We ran r2SCAN meta-GGA on titanium hydride (TiH3) in P63/mmc and found that its volume per atom is 6.0 Å3/atom.